Calculated properties

compound, case, method, remark, final-state (screening) part of the O 1s shift (relative to the substrate's own line) [eV]
"hydroxylated wurtzite ZnO(0001), with 5.6 bridging OH per nm²", "surface O atom (bonded to 2 Zn, and to Sn of the adsorbate; 0.2 Å above the adsorbate-free surface's top heavy atom) beside the adsorbed product of the step O-H* + Sn(iPr)(NMe2)3 → O-Sn(iPr)(NMe2)2* + HNMe2, coverage 0.92 per nm²", r2SCAN ΔSCF on r2SCAN+rVV10 geometries, "its lab check passed, but had no case like this; the slab has an unscreened polarization field; the product may have lower forms", -0.04